crystal, theory, remark, shortest bond from adsorbate Ti to surface N [Å], shortest bond from adsorbate Ti to surface Ti [Å], shortest bond from adsorbate F to surface Ti [Å], shortest bond from adsorbate N to surface Ti [Å], longest Ti-F bond length within the adsorbate [Å], F-H bond length within the adsorbate [Å]
Ti(HF)(NH)F on N/Ti-terminated TiN(100), rev-vdW-DF2, "some starts fell apart, so it may be short-lived", 1.91, 2.83, 2.18, 2.05, 2.26, 0.98